| crystal | theory | triplet-state energy [eV] |
|---|---|---|
| substitutional carbon complex at sites B(-1,-1), B(0,0), B(1,0), N(-1,-1), N(1,-1) and N(1,0) in hexagonal boron nitride | ΔSCF with r2SCAN | 1.23 |